DFT results

Crystal & Theory & Remark & ΔE$_{rxn}$ (species adsorbed separately) [eV] \\
\hline
the reaction CH2CNCH2* → CH2NC* + CH2* on Si-terminated CoSi2(111) & RPBE//rev-vdW-DF2 & not checked against measurements & 0.02 \\
the reaction Al(CH3)3* + MoO2Br2* → Al(CH3)3Br* + MoO2Br* on Mo(111) & optB88-vdW//rev-vdW-DF2 & this method puts whole depositions too far uphill & 1.19 \\